GGA-PBEsol run on W₂IrPt (Pmmm, #47) finished: E − E(Pmm2) = 41.21 meV/atom, Poisson's ratio νH in the Hill approximation = 0.263, speed of sound (longitudinal, polycrystalline) = 5.333 km s⁻¹, transverse wave speed cT in a polycrystalline solid = 3.023 km s⁻¹, Debye characteristic temperature from elastic data = 406.8 K